compound & space group & system & theory & remark & result & experiment \\
\hline
SnTi$_2$Sr$_2$BaO$_9$ & P3m1 & - & DFT (PBE) & - & Debye temperature (elastic) 577.1 K & - \\
Sn3Si5 & Cmm2 & neutral Sn vacancy (next to 3 Si and 1 Sn), 32-atom cell, Si-rich & LAK & doubtful: it includes the strain energy of another functional's geometry & E$_{form}$ 2.39 eV & - \\
Ga$_4$In$_2$Se$_3$S$_3$ & - & 2D form & PBEsol+D3(BJ) & doubtful: it includes the strain energy of another functional's geometry & ΔE$_{mix}$ vs. isostructural 2D In$_2$SeS and 2D Ga$_2$SeS 11.55 meV/atom & - \\
CoFe$_2$ & - & slab model of the (010) surface, film thickness ~8 Å, {110}-oriented with respect to the parent cubic axes, Ru in place of the outermost Fe & DFT (r2SCAN) & - & density of electronic states g(E) within roughly 0.2 eV on either side of the Fermi level 0.913 states/eV per atom; DOS spin polarization near E$_F$ -17.69 %; largest local spin magnetic moment μ$_{spin}$ 2.804 μ_B & - \\
low cristobalite (SiO$_2$) & - & (001) facet, 5.3 Å thick film & DFT-LDA & - & surface energy σ 2.37 J m-2 & SiO2 (phase not stated): mean surface energy = 0.2577 J/m² (powder, filler surface in air, sum of dispersion and polar components, gravimetric wetting measurement) \\
NbTaLi$_2$O$_6$ & R3 & - & DFT (PBEsol) & - & volume 11.1 A^3/atom & - \\
MgC$_2$ & I4/mmm & (001) facet, 16.9 Å thick film & DFT (PBE) & doubtful: it includes the strain energy of another functional's geometry & surface energy σ 0.97 J m-2 & - \\
YKC$_4$ & C2/m & (010) facet, 3.9 Å thick film & DFT (PBE) & - & mean distance to the closest neighbouring atom 1.740 Å; geometric slab thickness excluding atomic radii 2.137 Å; minimum distance between any two atoms 1.262 Å & - \\
PtMo & - & slab model of the (001) surface, ~10 Å slab cut parallel to the {10-10} planes of the hexagonal parent structure & vdW-DF-cx & - & density of electronic states g(E) within roughly 0.2 eV on either side of the Fermi level 0.919 states/eV per atom & - \\
MoHfSi & Pnma & (010) facet, 3.5 Å thick film & DFT (PBE) & - & work function 4.00 eV & - \\
CsFeS2 & Imm2 & - & DFT (PBE) & - & calculated widest band gap in the vicinity of the Fermi level 0.759 eV; calculated gap between the highest occupied and lowest unoccupied levels 0.759 eV & - \\
LiCl & - & (10-10) film, about 14 Å thick, with F for the outermost Cl & revPBE+D3(BJ) & - & CBM depth below vacuum 0.54 eV & - \\
MoSi$_7$C$_8$ & R3m & N dopant on a C site (site 1 of 8), 3.12% N-doped & GFN1-xTB (tight binding) & - & density of electronic states g(E) within roughly 0.4 eV on either side of the Fermi level 0.142 states/eV per atom & - \\
Ga$_3$AsSb$_2$ & I$\bar{4}$m2 & (100) facet, 8.5 Å thick film & DFT-LDA & doubtful: it includes the strain energy of another functional's geometry & surface energy σ 0.67 J m-2 & - \\
Al$_2$NP & R3m & (11$\bar{2}$0) facet, 8.7 Å thick film & DFT (PBE) & - & ionisation energy 5.03 eV & - \\
WHfO$_4$ & P2$_1$ & (100) facet, 9.8 Å thick film & DFT (PBEsol) & - & CBM depth below vacuum 4.27 eV & - \\
In$_3$GaAs$_4$ & R3m & (11$\bar{2}$0) facet, 10.8 Å thick film & DFT (PBE) & - & surface energy σ 0.43 J m-2 & - \\
GaRu$_3$ & P6$_3$/mmc & Si dopant on a Ga site, 1/6 substitution & DFT (PBE) & - & a-axis lattice constant 5.449 Å; c 4.338 Å; average nearest-neighbor distance at the 12-coordinate dopant site 2.659 Å; per-atom volume change ΔV/V$_0$ -0.632 % & - \\
SnSi$_3$C$_4$ & R3m & neutral interstitial C, calculated in a cell of 32 atoms & DFT (PBE) & - & largest displacement of a host atom 0.487 Å & - \\
NbTaN$_2$ & Pm & - & DFT (r2SCAN) & - & volume 11.4 A^3/atom & - \\
CrCl$_3$ & - & 2D form & DFT (PBE) & - & CBM depth below vacuum 4.91 eV & - \\
monoclinic HfO$_2$ & - & (001) facet, 7.9 Å thick film & hybrid DFT (HSE06) & doubtful: a label or description may not fit the structure that was computed & CBM depth below vacuum 2.43 eV & HfO2 (phase not stated): electron affinity = 2.7 eV \\
NiP & Pbca & (010) surface, 6.9 Å film & WC & doubtful: it includes the strain energy of another functional's geometry & surface energy σ 1.19 J m-2 & - \\
SnGe$_5$Si$_{10}$ & P1 & - & SCAN & - & m$_h$* (harmonic average over directions) 0.165 m0 & - \\
Ti2Ni2GeSi & Pmn21 & (100) surface, 5.5 Å film & DFT (PBEsol) & - & surface energy σ 2.63 J m-2 & - \\
Ga$_4$In$_7$AlTe$_2$Se$_{10}$ & - & 2D form & PBE+D4 & doubtful: it includes the strain energy of another functional's geometry & heat of formation -0.38 eV per atom & - \\
GaAlPSb & I212121 & Ge substituting for P, 12.5% Ge & DFT (PBE) & - & calculated widest band gap in the vicinity of the Fermi level 0.355 eV; calculated gap between the highest occupied and lowest unoccupied levels 0.000 eV & - \\
ZnCaMgO$_3$ & P3m1 & neutral Zn vacancy, 24-site supercell, all Δμ = 0 relative to the elemental phases & DFT (PBEsol) & - & E$_{form}$ 5.57 eV & - \\
PtTiSi & Pnma & Al dopant on a Si site, 1/8 substitution & optB88-vdW & doubtful: it includes the strain energy of another functional's geometry & substitutional energy 0.34 eV & - \\
PtSnNbSe$_6$ & - & 2D form & DFT (PBEsol) & - & mean distance to the closest neighbouring atom 2.550 Å; vertical height h between the lowest and highest atoms 3.379 Å; a-axis lattice constant 3.633 Å; b lattice parameter 18.55 Å; average nearest-neighbor distance around Se (CN = 3) 2.612 Å & - \\
Mo$_2$Nb$_2$Ta$_2$C$_3$ & C2/m & (001) facet, 14.0 Å thick film & DFT (PBE) & doubtful: it includes the strain energy of another functional's geometry & surface energy σ 2.35 J m-2 & - \\
GeSi$_4$C$_5$ & P3m1 & - & DFT (PBEsol) & - & calculated widest band gap in the vicinity of the Fermi level 1.475 eV; calculated gap between the highest occupied and lowest unoccupied levels 1.475 eV & - \\